Compound, Symmetry, Method, Result
intermetallic LaRh2ZnIn2, No. 66, HSEsol, volume per atom 19.7 Å³ per atom
gold cadmium iodide (Au2CdI4), No. 121, r2SCAN meta-GGA, formation energy per atom -0.39 eV atom⁻¹